Crystal  Space group  System  Method  Remark  Result
Sc₄RuNi  I422  at 4 gigapascals  DFT (r2SCAN)  -  average volume per atom 18.6 Å^3/atom
Ge₅Te₆  R3̄m  -  r²SCAN+rVV10  -  near-Fermi-level density of states (DOS, window half-width ≈ 0.4 eV) 0.452 states/eV per atom
CH₅NO₂  Pc  at 4 gigapascals  DD-RSH-CAM  -  calculated bandgap energy 9.23 eV
Li2ZnGeO4  I-42m  -  hybrid DFT (HSE06)  -  formation enthalpy -1.97 eV/atom
Cd₃Zn₅S₆Se₂  P3m1  -  DFT (PBEsol)  -  calculated bandgap energy 0.76 eV
2H-WTe2  P63/mmc  at 4 GPa  DFT-LDA  -  electron band mass 0.33 m_0
β-tin(II) selenide  -  +1.5% (001) biaxial strain  r²SCAN+rVV10  doubtful: the gap is so narrow that the bands may be inverted  electron band mass 0.20 m_0
PtPdNiGa  Pmmm  -  hybrid DFT (HSE06)  -  near-Fermi-level density of states (DOS, window half-width ≈ 0.2 eV) 0.218 states/eV per atom; spin polarization P close to the Fermi level -22.27 %; max. atomic spin moment m_s 0.918 μB